Task: estimate the DFT (r2SCAN) result for Pd₅Au₇ [Immm].
Answer: net moment 0.00 μB/atom

Task: estimate the r2SCAN+rVV10 result for the nitrosyl fluoride (110) surface [Pnma].
Answer: surface energy 0.15 J/m2

Q: What does r2SCAN+U give for Ti₂WO₆ [Cm]?
A: The largest atomic moment is 0.87 μB and the magnetisation is 0.00 T.

Task: estimate the hybrid DFT (HSE06) result for germanium disulfide [P4₂/nmc].
Answer: complexity factor of the holes in HSE06 14.8, hole mass in HSE06, in the lightest direction 0.73 mₑ, least vertical distance from the holes' band to the next, near its edge, in HSE06 0.00 eV, assured complexity factor of the holes in HSE06 14.8 and assured density-of-states mass of the holes in HSE06 6.57 mₑ

Q: What does r2SCAN+rVV10 give for MgCd5As4 [Ibca] (temperature: 300)?
A: The lattice thermal conductivity along c at 300 K by the Boltzmann equation in r2SCAN is 0.41 W/(m K).

Task: estimate the DFT (r2SCAN) result for Ni₂Be₂P [P3m1].
Answer: shear modulus 93 GPa

Q: What does r2SCAN+U give for Li₄CuNb₅O₁₀ [P6̄m2]?
A: The net moment is 0.00 μB/atom.

Q: What does DFT (r2SCAN) give for LiErSe2 [R-3m]?
A: The volume is 22.6 Å³/atom.

Task: estimate the TASK result for ZnSn₂TeO₈ [C2/m].
Answer: computed band gap 2.33 eV

Task: estimate the DFT (r2SCAN) result for Li₂Zn₃GeP₄ [I4̄2m].
Answer: net moment 0.00 μB/atom

Task: estimate the DFT (r2SCAN) result for the (331) surface of LiNiAl2 [Fm-3m] (no spin).
Answer: work function 3.62 eV

Task: estimate the r2SCAN+rVV10 result for Ba₂OS [R3̄m].
Answer: energy of formation -2.55 eV/atom

Task: estimate the DFT (r2SCAN) result for Sc₂SbSe [R3̄m].
Answer: density 5.28 g/cm³, energy above competing phases 38 meV/atom, cohesive energy 4.74 eV/atom and states at Fermi level 0.49 per eV per atom

Q: What does DFT (r2SCAN) give for LiMg [Fd-3m]?
A: The density is 1.23 g/cm³, the energy above competing phases is 21 meV/atom, the cohesive energy is 1.68 eV/atom and the states at Fermi level is 0.39 per eV per atom.

Task: estimate the hybrid DFT (HSE06) result for GaAlSb2 [P3m1].
Answer: computed least direct gap 1.08 eV

Q: What does DFT (r2SCAN) give for ScTiNi₂ [P4/mmm]?
A: The bulk modulus is 137 GPa.